crystal  symmetry  method  remark  result
ZnInAsSe  R3m  WC  -  volume 25.4 Å³ per atom
rhombohedral Au3 Ni1 Sn3  R-3, no. 148  rev-vdW-DF2  doubtful: it includes the strain energy of another functional's geometry  energy of formation -0.07 eV per atom